Computed values

Crystal & Symmetry & Functional & Density of states within about 0.4 eV of the Fermi level [states/eV per atom] \\
\hline
Ba & Im-3m & r2SCAN+D4 & 1.300 \\